Calculated properties

When amorphous gallium zinc oxide (1:2 Ga:Zn) with one O replaced by N (at the oxygen site with four zinc nearest neighbours at 1.95, 1.97, 2.00 and 2.02 Å prior to defect formation) is calculated with DFT (r2SCAN) (remark: a learned potential made the glass; not checked against measurements, and a related check on crystals missed; a single hole may be bound too weakly; one site in one model), the transition level below conduction band (+1/0) is 1.31 eV, the transition level below conduction band (0/-1) is 0.32 eV, the transition level above valence band (+1/0) is 0.25 eV and the transition level above valence band (0/-1) is 1.24 eV.

We ran B2GP-PLYP-D3(BJ)//ωB97X-D3(BJ) on gaseous SiHBrI2 (name: bromodiiodosilane) (remark: not checked against measurements) and found that its adiabatic ionization energy (the cation is rearranged) is 9.24 eV, its vertical electron affinity is 0.09 eV, its adiabatic electron affinity is 1.32 eV and its anion vertical detachment energy is 2.56 eV.

We ran PBEsol ΔSCF on r2SCAN+rVV10 geometries on an Al atom (bonded to C) of gaseous methylaluminium (AlMe) (isolated-molecule calculation) (remark: its lab check passed, but lacked some of these elements; its calibration, in a metal, may not carry over) and found that its core-level Al 2p3/2 binding energy (from the vacuum level, calibrated to one measured line) is 80.91 eV.

We ran PBEsol ΔSCF on r2SCAN+rVV10 geometries on a surface Hf atom (bonded to 6 O, and to N of the adsorbate; 1.8 Å below the adsorbate-free surface's top heavy atom; one of 2 alike) beside reacted Hf(NMe2)4 (split into C6H18HfN3 (on Hf and O) and C2H7N (with H from the slab, with no bond to the surface)) on hydroxylated monoclinic HfO2(-111), with 2.3 terminal OH and 2.3 bridging OH per nm² (coverage 0.76 per nm²) (remark: its lab check passed, but had no case like this; other products may be lower; less sure for a transition metal in a compound) and found that its core-level Hf 4f7/2 binding-energy shift (relative to the substrate's own line) is -0.06 eV.

When the protolysis reaction RhCl(CO)<sub>2</sub>(g) + CH<sub>3</sub>CH(CH<sub>3</sub>)OH(g) → Rh(CH<sub>3</sub>CH(CH<sub>3</sub>)O)(CO)<sub>2</sub>(g) + HCl(g) is calculated with ωB97X-D3(BJ), the activation entropy at 298 K and 1 bar (from separated reactants, singlet path) is -192.5 J/(mol K) and the zero-point contribution to the activation enthalpy (from separated reactants, singlet path) is -10.4 kJ/mol.

When Rh in #225 ((111)[11-2] shear at a constant hydrostatic pressure of 4 GPa, other stress components relaxed, stress and strain relative to the hydrostatic state) is calculated with RPBE, the true shear stress (at 1.4% shear strain) is 1.84 GPa, the true shear stress (at 3.5% shear strain) is 4.43 GPa, the true shear stress (at 7% shear strain) is 8.10 GPa, the true shear stress (at 10.5% shear strain) is 10.6 GPa, the true shear stress (at 12.2% shear strain) is 11.4 GPa and the true shear stress (at 14% shear strain) is 11.8 GPa.

When CH<sub>3</sub>C(CH<sub>2</sub>)(CH<sub>3</sub>)N adsorbed on the Mo(110) surface is calculated with r2SCAN+rVV10//rev-vdW-DF2 (remark: the same calculation in rev-vdW-DF2 missed its lab check), the formation energy (against CH4(g), NH3(g) and H2(g)) is 1.37 eV.

When interstitial oxygen (O<sub>i</sub>) in baddeleyite (ZrO<sub>2</sub>) (charge +2, C1 symmetry, atom: the defect's O, with 2 O and 2 Zr as neighbours) is calculated with DFT (r2SCAN), the single-atom (Einstein) wavenumber (stiffest axis, with all other atoms held) is 642 cm-1, the single-atom (Einstein) wavenumber (middle axis, with all other atoms held) is 501 cm-1 and the single-atom (Einstein) wavenumber (softest axis, with all other atoms held) is 343 cm-1.

When CH<sub>2</sub>OH(ads) on RuAl(100) with Al termination is calculated with rev-vdW-DF2, the net Bader charge on the adsorbate is -0.91 e, the work function change on adsorption (one adsorbate per 1.07 nm²) is -0.30 eV and the highest harmonic wavenumber of the adsorbate is 3618 cm-1.

When wurtzite GaN with Sc on 8.33% of the cation sites ((0001) film at +1% biaxial strain, one quasi-random Ga44Sc4N48 cell, uniform polarization reversal through the layered hexagonal structure) is calculated with DFT (PBEsol) (remark: not checked against measurements), the switching barrier is 438.9 meV per formula unit and the energy of the reversed state relative to the start, with the dopants left in place is 0.0 meV per formula unit.

When tetragonal (P42/nmc) HfO2 with Si on 6.25% of the cation sites (clamped to the polar phase's (111) plane at +2% biaxial strain, in its own lowest orientation, one quasi-random Hf30Si2O64 cell) is calculated with HSE06 on r2SCAN+rVV10 geometries (remark: the same calculation in r2SCAN+rVV10 missed its lab check; the polar phase is strongly distorted; the tetragonal cell is distorted, and is tetragonal only on average), the energy relative to the polar Pca21 film is -27.6 meV per formula unit.

We ran DFT (r2SCAN) on a substitutional platinum impurity at the silicon site (Pt<sub>Si</sub>) in β-Si<sub>3</sub>N<sub>4</sub> (spin-polarized, total moment 1 μB at charge state +1 and 0 μB at charge state 0) (remark: this method missed its lab check) and found that its transition level above valence band (+1/0) is 0.49 eV and its transition level below conduction band (+1/0) is 4.50 eV.

When an O vacancy near the interface of a Hf<sub>0.5</sub>Zr<sub>0.5</sub>O<sub>2</sub> and SiO<sub>2</sub> bilayer on Si(001), Hf<sub>0.5</sub>Zr<sub>0.5</sub>O<sub>2</sub> outermost (2.8 Å into the amorphous Hf0.5Zr0.5O2 from interface 3, the second interface of SiO2 with Hf0.5Zr0.5O2, at a site bonded to 1 Hf + 3 Zr) is calculated with TASK (remark: one site in one model; a metastable level in HSE06; the defect moves or rebonds away from this site; a lower structure may be missing; the same calculation in HSE06 missed its lab check), the transition level above valence band of Si (+2/+1) is 0.77 eV.

We ran ωB97M-V//ωB97X-D3(BJ) on the gas-phase dissociation EtCHO → C2H5 + HCO (parent molecule: propanal) (remark: not checked against measurements) and found that its bond dissociation energy at 0 K is 3.54 eV.

When Ir<sub>2</sub>Bi<sub>2</sub>O<sub>7</sub> in #227 (crystal structure from r2SCAN) is calculated with r2SCAN + Boltzmann transport with a constant mean free path (remark: this method missed its lab check), the apparent carrier density from the size of the mean Hall coefficient at 295 K is 1.39 ×10²² cm⁻³ and the Hall mobility at 295 K per nm of mean free path is 1.98 cm²/(V s).

We ran LAK on r2SCAN geometries on an O atom (bonded to 1 Ga and 2 Zn; to 2 In and 1 Zn without the defect; 1.78 Å from the defect) at interstitial H (charge -1; as a hydroxyl; nearest metals Zn at 2.2 Å, Ga at 2.4 Å, Ga at 2.6 Å, In at 2.7 Å and Ga at 3.1 Å) in amorphous form of InGaZnO<sub>4</sub> (remark: such values missed their lab check; a learned potential made the glass; the structure isn't a minimum in HSE06; metals trap two of the electrons, and in HSE06 such forms are almost never as stable as charge +1; includes a lasting rearrangement of the glass; the sign means little, as η is near 1) and found that its quadrupole coupling C_Q of ¹⁷O is -2.84 MHz.